Calculated properties

(001) YCo2In surface [Pmma, #51], thickness t = 14.1 Å
functional: DFT-HSE06
remark: doubtful
E_vac − E_F: 4.26 eV

(110) MnAu2Zn surface [Fm-3m, #225], thickness t = 4.4 Å
functional: DFT-r2SCAN
E_vac − E_F: 4.41 eV